DFT results

| Compound | Space group | Case | Functional | Remark | Surface energy σ [J/m2] | observed |
|---|---|---|---|---|---|---|
| zirconium titanate(100) slab | C2/m | film thickness 5.1 Å | PBEsol | doubtful: it includes the strain energy of another functional's geometry | 1.28 | - |
| BaAg$_{2}$TiSe$_{4}$(010) slab | I222 | film thickness 3.7 Å | PBE | doubtful: it includes the strain energy of another functional's geometry | 0.16 | - |
| PdNiAgIn$_{2}$(11$\bar{2}$0) slab | P3m1 | film thickness 4.4 Å | SevenNet-0 (machine-learned potential) | - | 0.79 | - |
| Cu$_{2}$InAlO$_{4}$(010) slab | C2/m | film thickness 4.6 Å | SevenNet-l3i5 (machine-learned potential) | - | 0.89 | - |
| dinickel boride(101) slab | I4/mcm | film thickness 4.8 Å | SevenNet-0 (machine-learned potential) | - | 2.02 | - |
| Fe$_{2}$CoNi(100) slab | I$\bar{4}$m2 | film thickness 3.5 Å | MEAM (force field) | - | 2.19 | - |
| PdHfO$_{3}$(11$\bar{2}$0) slab | R$\bar{3}$ | film thickness 8.2 Å | r2SCAN | doubtful: it includes the strain energy of another functional's geometry | 0.04 | - |
| Al$_{2}$B$_{2}$As$_{3}$Sb(010) slab | Cm | film thickness 7.4 Å | SevenNet-l3i5 (machine-learned potential) | - | 0.56 | - |
| Ta$_{2}$NbC$_{3}$(10$\bar{1}$0) slab | P$\bar{3}$m1 | film thickness 5.5 Å | PBE | - | 3.24 | - |
| rock-salt TiN | Fm-3m | (110) surface, 9.0 Å film | BLYP | doubtful: it includes the strain energy of another functional's geometry | 2.19 | - |
| In$_{2}$GaAs$_{3}$(11$\bar{2}$0) slab | P3m1 | film thickness 4.3 Å | r2SCAN | - | 0.46 | - |
| TiO2(B) | C2/m | (100) surface, 11.8 Å film | MACE-MPA-0 (machine-learned potential) | - | 0.66 | TiO2 (rutile, P42/mnm): mean surface energy = 2.2 J/m² (anhydrous surface) |
| B20 MnSi | P213 | (001) surface, 4.5 Å film | PET-OMat-S (machine-learned potential) | - | 2.02 | - |
| β-MoB | Cmcm | (001) surface, 9.2 Å film | r2SCAN | doubtful: it includes the strain energy of another functional's geometry | 3.58 | - |
| CuBiOTe(100) slab | P4/nmm | film thickness 4.0 Å | LDA | doubtful: it includes the strain energy of another functional's geometry | 0.63 | - |
| hcp titanium(0001) slab | - | film thickness 18.3 Å | PBEsol | - | 2.17 | Ti (P63/mmc): mean surface energy = 1.7 J/m² |
| AlCu | P-6m2 | (11-20) surface, 13.8 Å film | PET-OMAD-S (machine-learned potential) | - | 1.22 | - |
| CoIr2 | P-3m1 | (0001) surface, 6.4 Å film | MACE-MPA-0 (machine-learned potential) | - | 1.86 | - |
| L12 NaPb$_{3}$(111) slab | - | film thickness 16.8 Å | PBE | doubtful: it includes the strain energy of another functional's geometry | 0.33 | - |
| NiAgCu$_{2}$(110) slab | P4mm | film thickness 5.7 Å | MACE-MPA-0 (machine-learned potential) | - | 1.22 | - |
| Hf$_{2}$TiC$_{3}$(010) slab | Immm | film thickness 9.0 Å | r2SCAN | doubtful: it includes the strain energy of another functional's geometry | 1.81 | - |
| C11b tungsten disilicide(001) slab | - | film thickness 7.8 Å | LDA | - | 2.78 | - |
| Cd$_{5}$STe$_{4}$(11$\bar{2}$0) slab | R3m | film thickness 6.7 Å | PBE | doubtful: it includes the strain energy of another functional's geometry | 0.21 | - |
| zinc-blende ZnSe(110) slab | F$\bar{4}$3m | film thickness 12.2 Å | Stillinger-Weber (force field) | - | 0.95 | surface energy = 0.6 J/m² ((110) face, fracture energy, fracture experiments) |
| cadmium antimonide(001) slab | Pbca | film thickness 4.3 Å | WC | - | 0.42 | - |
| WReB | Fmmm | (110) surface, 4.0 Å film | SevenNet-0 (machine-learned potential) | - | 2.62 | - |
| TaNbN$_{2}$(100) slab | Imm2 | film thickness 8.9 Å | SevenNet-l3i5 (machine-learned potential) | - | 2.62 | - |
| L10 NiFe | P4/mmm | (110) surface, 7.0 Å film | PBEsol | - | 2.76 | - |
| carbon dioxide(0001) slab | P3$_{1}$21 | film thickness 4.6 Å | PBE+D3(BJ) | doubtful: it includes the strain energy of another functional's geometry | -0.92 | - |
| TiRuO$_{4}$(010) slab | Cmmm | film thickness 6.7 Å | PBE | - | 0.47 | - |
| Mn$_{2}$SbBi(11$\bar{2}$0) slab | P$\bar{6}$m2 | film thickness 4.2 Å | PBE | - | 0.61 | - |
| InAlAsP(11$\bar{2}$0) slab | P3m1 | film thickness 4.1 Å | PET-OMat-S (machine-learned potential) | - | 0.49 | - |